First-principles data

1. VNi$_8$B$_2$ (C2/m): r2SCAN meta-GGA distance between the nearest nickel and boron atoms 2.00 Å, distance between the nearest vanadium and nickel atoms 2.33 Å
2. Na$_3$NpTi$_2$Te$_6$ (C2/m): r2SCAN+rVV10 distance between the nearest titanium and tellurium atoms 2.86 Å, distance between the nearest sodium and tellurium atoms 3.07 Å, distance between the nearest neptunium and tellurium atoms 3.10 Å
3. FeNiAl$_2$ (Fm$\bar{3}$m): r2SCAN meta-GGA distance between the nearest iron and aluminum atoms 2.49 Å, distance between the nearest nickel and aluminum atoms 2.49 Å
4. BaYMnTe$_4$ (P2$_1$/m): r2SCAN+rVV10 distance between the nearest manganese and tellurium atoms 2.61 Å, distance between the nearest yttrium and tellurium atoms 3.11 Å, distance between the nearest barium and tellurium atoms 3.40 Å
5. C$_9$H$_{24}$Al$_2$N$_2$ (P2/c): r2SCAN+rVV10 distance between the nearest hydrogen and carbon atoms 1.09 Å, distance between the nearest nitrogen and carbon atoms 1.47 Å, distance between the nearest aluminum and carbon atoms 1.97 Å
6. ScAlGe (Pnma): r2SCAN meta-GGA distance between the nearest aluminum and germanium atoms 2.59 Å, distance between the nearest scandium and germanium atoms 2.80 Å
7. Tl$_2$CoF$_6$ (C2/m): r2SCAN+U distance between the nearest cobalt and fluorine atoms 1.83 Å, distance between the nearest thallium and fluorine atoms 2.45 Å
8. Y6AuP2Se3 (C2/m): r2SCAN meta-GGA distance between the nearest yttrium and phosphorus atoms 2.79 Å, distance between the nearest yttrium and gold atoms 2.87 Å, distance between the nearest yttrium and selenium atoms 2.87 Å
9. K2CdBiH (P21/m): r2SCAN+rVV10 distance between the nearest cadmium and hydrogen atoms 1.92 Å, distance between the nearest potassium and hydrogen atoms 2.94 Å, distance between the nearest cadmium and bismuth atoms 2.95 Å
10. Sc$_4$Ir$_2$Pt (R$\bar{3}$m): r2SCAN meta-GGA distance between the nearest scandium and iridium atoms 2.73 Å, distance between the nearest scandium and platinum atoms 2.81 Å
11. RuHCl5 (C2/c): r2SCAN+rVV10 distance between the nearest hydrogen and chlorine atoms 1.55 Å, distance between the nearest ruthenium and chlorine atoms 2.25 Å
12. La$_3$Pt$_5$ (C2/m): r2SCAN meta-GGA shortest Pt–Pt bond length 2.63 Å, distance between the nearest lanthanum and platinum atoms 3.00 Å